DFT results

According to PBEsol, chalcopyrite AgGaS2 (+1.6% biaxial strain in the (100) plane) has a me* of 0.13 m0.
At the PBEsol level, SrPbW2O8 in I-4 (on the lattice of BaSrW2O8) shows a me* of 1.32 m0.
According to PBEsol, SnZn5S3TeSe2 in Cm has a me* of 0.47 m0.
At the PBEsol level, SrNb2O6 in P-31m (-2.4% biaxial strain in the (0001) plane) shows a me* of 1.29 m0.
According to r2SCAN, YScAl2N4 in R3m has a me* of 0.39 m0.
According to r2SCAN, NiAs-type MgTe in P63/mmc (-1% uniaxial strain along [11-20]) has a me* of 0.29 m0.
At the r2SCAN level, Y6WS12 in R-3 shows a me* of 0.90 m0.
At the revTPSS level, SeOCl2 in Pca21 shows a me* of 2.00 m0.
According to rev-vdW-DF2, WMo3S7Te in P3m1 (remark: doubtful) has a me* of 0.46 m0.
At the PBEsol level, KSeO4 in P-1 (+2.25% uniaxial strain along [100], other dimensions held) shows a me* of 1.43 m0.
According to r2SCAN+SOC, C10H10Br2N2Pd in C2/m (remark: doubtful) has a me* of 1.49 m0.
At the HSE06 level, 14H-SiC in P3m1 shows a me* of 0.46 m0. Experimentally, SiC (phase not stated) has an electron mass of 0.6 m_e (mean value).
According to HISS+SOC, Li4LuSc3Te8 in C2/m has a me* of 0.39 m0.
At the TASK level, C5H8F4N2O in C2/c (+1.5% biaxial strain in the (001) plane) (remark: doubtful) shows a me* of 3.49 m0.
According to PBEsol, Ga2AlBN4 in Pm has a me* of 0.31 m0.
According to r2SCAN, CaBi2HfO6 in R3 has a me* of 0.87 m0.
At the r2SCAN level, Ba2GaO3Br in P4/nmm shows a me* of 0.37 m0.
According to vdW-DF-cx, V2Se5 in Pmmn (remark: doubtful: the gap is so narrow that the bands may be inverted) has a me* of 0.90 m0.
According to AM05, Lu2SSe2 in Immm has a me* of 0.35 m0.
According to PBEsol, CaY2ZrO6 in R3 (+4.5% shear strain between [0001] and [11-20]) (remark: doubtful) has a me* of 0.65 m0.
According to r2SCAN, KNaCdSnS4 in I-4 (+0.75% shear strain between [100] and [001]) has a me* of 0.32 m0.
At the HSE06 level, CsCdCoH6 in P312 (at 3 GPa) (remark: doubtful) shows a me* of 1.03 m0.
According to PBEsol, Ho2CN2O2 in P-3m1 (at 20 GPa) (remark: doubtful: the cells may be in different spin or electronic states, so their differences needn't come from the stated change) has a me* of 8.71 m0.
According to mBEEF, YLuTa2N4O2 in Fmm2 has a me* of 0.45 m0.